MgLa in P4/nmm was studied in HSE06 hybrid DFT, where its near-Fermi-level density of states (DOS, window half-width ≈ 0.2 eV) equals 0.845 states/eV per atom. Within r2SCAN meta-GGA, tetragonal CaRuAl2 in P4/mmm, No. 123 is found to have a near-Fermi-level density of states (DOS, window half-width ≈ 0.2 eV) of 0.334 states/eV per atom, a ⟨v_F⟩ of 4.938 10⁵ m/s, an unscreened plasma energy averaged over polarisation directions of 3.920 eV, a ħω_p,ab of 4.147 eV, an unscreened plasma frequency along c of 3.419 eV and a direction-averaged ρλ of 18.26 10⁻¹⁶ Ω m². hexagonal IrGa2 in P-62m, No. 189 was studied in optB88-vdW, where its near-Fermi-level density of states (DOS, window half-width ≈ 0.2 eV) equals 0.341 states/eV per atom. Within r2SCAN meta-GGA, Hf4C in Pm-3m (remark: doubtful) is found to have a near-Fermi-level density of states (DOS, window half-width ≈ 0.2 eV) of 1.206 states/eV per atom. tetragonal ZrIrNiSi2 in I-4m2, No. 119 was studied in WC, where its near-Fermi-level density of states (DOS, window half-width ≈ 0.2 eV) equals 0.551 states/eV per atom. Within LAK, orthorhombic VW in Amm2, No. 38 (keeping the TiW lattice) (remark: doubtful) is found to have a near-Fermi-level density of states (DOS, window half-width ≈ 0.2 eV) of 1.108 states/eV per atom. Within DFT-LDA, tetragonal Zr3FeRh2 in P4/mmm, No. 123 is found to have a near-Fermi-level density of states (DOS, window half-width ≈ 0.2 eV) of 0.918 states/eV per atom, a spin polarisation near the Fermi level of 11.99 % and a max. atomic spin moment m_s of 1.004 μB. Ti2CoAl3 in R-3m (at 4 GPa) was studied in DFT (PBEsol), where its near-Fermi-level density of states (DOS, window half-width ≈ 0.2 eV) equals 1.015 states/eV per atom.